r2SCAN + spin-orbit coupling run on Mo2OsB2 (Pnnm, No. 58), r2SCAN-optimized geometry with lattice parameters c < a < b finished: areal ballistic conductance for transport normal to the (111) plane = 0.623 ×10¹⁵ S/m²
ωB97M(2)//PBE0-D3(BJ) run on gas-phase reaction AlFCl2 → AlCl2 + F (remark: not checked against measurements) finished: bond strength as the dissociation enthalpy at T = 298 K = 634.7 kJ/mol
ωB97M-V//ωB97X-D3(BJ) run on the gas-phase abstraction Mo(N(CH3)2)4 + OH → Mo(CH3NCH2)(N(CH3)2)3 + H2O (remark: this method missed its lab check on transition metals' reaction enthalpies) finished: H(products) − H(reactants) at 298 K = -189.3 kJ/mol, molar Gibbs energy change on reaction at 100 °C and a pressure of 1 bar = -194.5 kJ/mol, molar Gibbs energy change on reaction at 200 °C and a pressure of 1 bar = -196.4 kJ/mol, molar Gibbs energy change on reaction at 300 °C and a pressure of 1 bar = -198.3 kJ/mol, molar Gibbs energy change on reaction at 400 °C and a pressure of 1 bar = -200.3 kJ/mol
rev-vdW-DF2 run on MoBr3 adsorbed on Mo(321) (remark: some starts fell apart, so it may be short-lived) finished: vibrational zero-point energy change accompanying adsorption = 0.02 eV, Bader net charge Q_ads = -1.12 e, work-function difference between the surface with and without the adsorbate, one adsorbate per 1.11 nm² = 0.01 eV, highest harmonic wavenumber of the adsorbate = 196 1/cm
transition-state theory on rev-vdW-DF2//r2SCAN+rVV10 run on clean Ru(0001) surface, reaction RuCp2 → C10H9Ru* + H* (by C-H scission; RuCp2 = bis(cyclopentadienyl)ruthenium) at a full inhibitor layer of butylphosphonic acid (bound by BuPO3H2 → PC4H10O3* + ½ H2; 5.7 per nm²), less one molecule per cell,, 1.57 nm² periodic slab, gas held at 10 Pa (remark: not checked against measurements; an unconfirmed saddle; assumes that the H is carried off; the reference layer relaxed to a lower form; the top may be a constrained point on the way into the layer; with estimated vibrations) finished: log10 of the site-normalised net rate (s⁻¹) at 150 °C, parallel reactions not considered = -18.2, log10 of the site-normalised net rate (s⁻¹) at 250 °C, parallel reactions not considered = -14.8, log10 of the site-normalised net rate (s⁻¹) at 350 °C, parallel reactions not considered = -12.5
RPBE-D3//r2SCAN+rVV10 run on AlMeCl2 adsorbed on α-cristobalite SiO2(101) with 2.4 OSiMe3 and 2.4 OH per nm², coverage 0.61 per nm², intact (remark: not checked against measurements; distant slab atoms move, so it may depend on the cell's size; one of several forms of this termination; counts from the monomer, though the vapour can be largely dimers) finished: electronic adsorption energy ΔE_ads, exothermic negative = -1.04 eV
r²SCAN run on elemental tantalum (Im-3m, No. 229), uniaxial strain ε_zz, z ⊥ (111), ε_xx = ε_yy = ε_xy = 0 (remark: past the first instability in r2SCAN) finished: minimum eigenvalue of the acoustic tensor at 27% tensile strain = 12.3 GPa, minimum eigenvalue of the acoustic tensor at 30% tensile strain = 9.5 GPa, minimum eigenvalue of the acoustic tensor at 33% tensile strain = 6.3 GPa
rev-vdW-DF2 run on otherwise bare Ge(001)-2×1, band of the Ge-H stretch of GeH bonded to three Ge (one mode per cell) at the reacting site before the step I* + H* → HI(g) (at facing atoms of two dimer rows (Ge-I and Ge-H)), in-plane cell area of 2.6 nm² (remark: not checked against measurements) finished: infrared band strength per cell for out-of-plane polarisation = 14 km/mol
rev-vdW-DF2 run on CH2C surface species on NiSi(010) with Ni and Si in the outermost layer (axis lengths b < a < c) finished: minimum adsorbate–surface C–Si distance = 1.89 angstrom, minimum adsorbate–surface C–Ni distance = 2.15 angstrom, carbon–carbon bond length in the adsorbate = 1.40 angstrom, longest C-H bond length in the adsorbate = 1.10 angstrom
r2SCAN+rVV10 run on initially clean Cu(110) after adsorption of 16.7 Cl atoms per nm², reaction Cl(g) → Cl(surface), surface area of 0.72 nm² per cell (remark: this method missed its lab check; a rebuilt layer, which a real surface needn't reach) finished: coverage-averaged reaction energy, 0 → this coverage = -3.05 eV
HSE06 on r2SCAN geometries run on amorphous multicomponent oxide with In, Ga and Zn cations in a mole ratio of 1:2:1, In atom (bonded to 6 O at 2.06 to 2.47 Å), quenched structure 3, no defects (remark: such values missed their lab check, which had only other elements; a learned potential made the glass) finished: ¹¹⁵In quadrupolar coupling constant C_Q = 279 MHz
HSE06 on r2SCAN+rVV10 geometries run on 2L α-In2Se3 (AcBbA/BcCaB, tetrahedral sides inward), P = 2 GPa along the layer normal, ABC notation starting at the bottom, uppercase for anion sites (remark: not checked against measurements; a layer's own planes slip at some shifts, so it may keep its form only by symmetry) finished: atom-averaged electrostatic potential of the upper layer minus that of the lower layer = -0.5 mV
r2SCAN+rVV10 run on hydroxylated m-HfO2(-111) surface with terminal OH, bridging OH and H2O coverages of 2.3, 2.3 and 2.3 nm⁻², surface O atom (bonded to H and 3 Hf; donating an H bond to O; 1.5 Å below the adsorbate-free surface's top heavy atom) beside reacted acetic acid (split into C2H3O2 (on Hf) and H (on O)), 0.76 nm⁻² coverage (remark: other products may be lower) finished: interatomic distance between bonded O and H atoms = 1.00 angstrom, O-Hf bond length (min) = 2.23 angstrom, length of the longest oxygen–hafnium bond = 2.33 angstrom, d(H···O) of the donated H-bond = 1.63 angstrom
transition-state theory on optB88-vdW//r2SCAN+rVV10 run on bare TiSi2(001) in the C54 phase, reaction Hf(NMe2)4 → C8H23HfN4* + H* (by C-H scission; Hf(NMe2)4 = tetrakis(dimethylamido)hafnium) at a full inhibitor layer of butanethiol (bound by BuSH → C4H9S* + H*; 5.1 per nm²), 1.57 nm² periodic slab, gas held at 10 Pa (remark: not checked against measurements; a higher saddle may lie on the way; an unconfirmed saddle; the slab has a lower form; with estimated vibrations) finished: Arrhenius activation energy of the reaction from the adsorbed state at 250 °C = 3.26 eV, log10[k(250 °C)/s⁻¹] for the adsorbed precursor state reacting = -23.3, log10 γ (γ = reaction probability per collision) at 250 °C = -35.9
r2SCAN+rVV10 run on a-Al2O3 functionalized with OH at 7.2 groups/nm², surface Al atom (bonded to 5 O, and to F of the adsorbate; 1.9 Å below the adsorbate-free surface's top heavy atom) beside intact adsorbed HfF4, 0.90 nm⁻² coverage (remark: one small patch, and a learned potential made the glass; the surface is metastable, as it has a lower form; a bond of the surface opens) finished: Al-O bond length (min) = 1.85 angstrom, length of the longest aluminum–oxygen bond = 2.14 angstrom, d(Al–F_ads) = 1.81 angstrom
harmonic transition-state theory on r2SCAN+rVV10//rev-vdW-DF2 run on the reaction MoO2(NH)Cl* → MoO2(HCl)N* on Mo/N-terminated β-Mo2N(001) (remark: the same calculation in rev-vdW-DF2 missed its lab check on barriers) finished: 300 °C reverse rate constant, log10(k/s⁻¹) = 12.0